With RPBE, we obtain for a nearest-neighbor N(Se)–V(Se) pair in 2H-WSe₂ (2H polytype, at the measured lattice, charge +1, C3v symmetry, local vibrational mode: the 2nd highest of 2) a harmonic wavenumber of 463 cm-1.